DFT results

Calculations on the Nb(110)/Cu2ZnSiTe4(001) interface with r²SCAN+rVV10 yield a minimum interfacial distance of 2.61 angstrom and an interface dipole potential step ΔV of 0.260 eV.

With r²SCAN+rVV10, we obtain for the AlF3(10-11)/SiO2(101) [P41212] interface, lattice match 4 a minimum interfacial distance of 1.67 angstrom and an interface dipole potential step ΔV of -0.244 eV.